DFT results

Crystal  Space group  System  Theory  Remark  Formation energy [eV]
CaSb  P63/mmc, #194  neutral Sb vacancy, 32-atom host supercell, Sb-rich regime  PET-OMat-S+D3(BJ) (machine-learned potential)  -  1.09
Sc5Si2Sb  Fmmm, #69  neutral Sc vacancy (4-fold site), vs. pure elements, 32 atoms/cell  DFT (r2SCAN)  -  1.55
VPt4Pd2  C2/m, #12  neutral antisite Pd on the Pt sublattice (next to 4 Pd, 6 Pt and 2 V), vs. pure elements, 28 atoms/cell  SG4  doubtful: it includes the strain energy of another functional's geometry  0.12
TiAl5  Cmmm  neutral Ti vacancy, 36-atom cell, Al-rich  DFT (r2SCAN)  -  0.14
Sc3Hf2ZrN6  C2/m, #12  neutral Sc vacancy (site 1 of 2), vs. pure elements, 36 atoms/cell  DFT (r2SCAN)  -  3.81
ordered Ba0.5Sr0.5Al2O4  Imm2, #44  neutral Li interstitial defect, vs. pure elements, 28 atoms/cell  r2SCAN+D4  doubtful: it includes the strain energy of another functional's geometry  1.74
Ti3RhZn2  P4mm, #99  neutral C interstitial defect, vs. pure elements, 24 atoms/cell  r2SCAN+SOC  doubtful: it includes the strain energy of another functional's geometry  -0.25
Nb2Cr3Si  P63/mmc  neutral Cr vacancy, 36-atom cell, from the pure elements  PET-OMat-S (machine-learned potential)  -  2.71